{"compound": "ordered Hf₀.₂₅Ti₀.₇₅Si", "space_group": "Pm", "system": "Ta_{Hf} center, 1 out of 4", "method": "AM05", "remark": "doubtful: it includes the strain energy of another functional's geometry", "substitution energy [eV]": 0.58}
{"compound": "InAlO3", "space_group": "R32", "system": "Pb substituting for In, 1 in 8", "method": "r2SCAN+rVV10", "remark": "doubtful: it includes the strain energy of another functional's geometry", "substitution energy [eV]": 3.21}
{"compound": "rock-salt rubidium fluoride", "space_group": "Fm3̄m", "system": "K on the Rb site, sublattice concentration 1/16", "method": "SevenNet-l3i5 (machine-learned potential)", "substitution energy [eV]": -0.09}
{"compound": "AgAl", "space_group": "Pm", "system": "Ga substituting for Al (site 2 of 4), 1 in 16", "method": "MACE-MPA-0 (machine-learned potential)", "substitution energy [eV]": 0.08}
{"compound": "Fe4CoPtNi2", "space_group": "P4/mmm", "system": "Zn substituting for Ni (next to 8 Fe and 4 Pt), 1 in 8", "method": "r²SCAN", "remark": "doubtful: it includes the strain energy of another functional's geometry", "substitution energy [eV]": -0.01}
{"compound": "AuGa2", "space_group": "Fm-3m", "system": "Sn substituting for Ga, 1 in 16", "method": "PBEsol", "substitution energy [eV]": 0.20}
{"compound": "antifluorite K₂S", "system": "Cl_{S} center, 1 out of 8", "method": "PBE", "substitution energy [eV]": 0.06}
{"compound": "zinc-blende AlP", "space_group": "F4̄3m", "system": "Se_{P} center, 1 out of 27", "method": "LDA", "remark": "doubtful: it includes the strain energy of another functional's geometry", "substitution energy [eV]": 0.37}